Calculated properties

Compound & Space group & System & Method & Remark & Result \\
\hline
Nb$_3$MoRu$_2$ intermetallic & No. 65 & - & LDA & doubtful: it includes the strain energy of another functional's geometry & formation energy -0.20 eV per atom \\
Fe3PbSb2 & P-6m2 & - & PBEsol+SOC & - & density of states within about 0.2 eV of the Fermi level 0.892 states/eV per atom; largest spin moment on one atom 2.453 μB; largest orbital moment on one atom, in size 0.087 μB \\
TiS$_2$ (titanium disulfide) & No. 186 & +0.8% biaxial strain in the (0001) plane & LDA & - & lowest optical phonon at the zone centre (negative if imaginary) 28.35 cm⁻¹ \\
CSe2 & Cmce & at 1.5 GPa & r2SCAN+D3(BJ) & doubtful: two programs disagree under rVV10 & lowest optical phonon at the zone centre (negative if imaginary) 43.09 cm⁻¹ \\
CaGe$_4$O$_9$ & No. 5 & - & LDA & - & electron effective mass 0.36 electron masses \\
KO & P42/mnm & - & MS2 & - & median energy of the optical transitions 9.652 eV \\
ordered HgS$_{0.25}$Se$_{0.5}$Te$_{0.25}$ & No. 25 & - & PET-OMAD-S (machine-learned potential) & - & formation energy -0.17 eV per atom \\
Hf$_2$TiSe$_3$Te$_3$ & No. 156 & at 1.5 GPa & N12-SX & - & calculated band gap 0.00 eV \\